First-principles data

ScGaAl2N4 [R3m] | SOGGA | ε_s 10
β′-MoO3, ε_biax = +1% in the (001) plane | DFT (r2SCAN) | ε_s 187; vs experimental value: unstrained MoO3 (Pnma): static permittivity 20 (300 K, average over directions)
ScInS3 [R3c], at the lattice parameters of ScBiS3 | DFT (PBEsol) | ε_s 29
HfSiGe2O8 [Cmm2] | DFT (PBEsol) | ε_s 20
CsAuSe2O8 [P-1] | DFT (r2SCAN) | ε_s 6
Ba2MgCdZn2Se6 [C2/m], ε_biax = -1.6% in the (010) plane | DFT (r2SCAN) | ε_s 15
NaGeAs [R3m] | DFT (PBEsol) (remark: doubtful) | ε_s 17
Na2LaO6I [R-3], ε_biax = +1% in the (11-20) plane | DFT (r2SCAN) | ε_s 16